DFT results

* ordered K2Se0.5Te0.5 [P4/mmm]: DFT (PBEsol) lowest optical phonon at the zone centre (negative if imaginary) 65.30 cm⁻¹, mean electronic relative permittivity 3.467, mean lattice thermal conductivity at 300 K 1.710 W/(m K), lattice thermal conductivity across the c axis at 300 K 1.779 W/(m K), lattice thermal conductivity along the c axis at 300 K 1.572 W/(m K), mean lattice thermal conductivity at 300 K with a single isotope of each element 1.723 W/(m K)
* BeS [P42/mnm]: r2SCAN meta-GGA lowest optical phonon at the zone centre (negative if imaginary) 72.99 cm⁻¹, mean lattice thermal conductivity at 300 K 67.19 W/(m K), lattice thermal conductivity across the c axis at 300 K 53.08 W/(m K), lattice thermal conductivity along the c axis at 300 K 95.41 W/(m K), mean lattice thermal conductivity at 300 K with a single isotope of each element 70.21 W/(m K)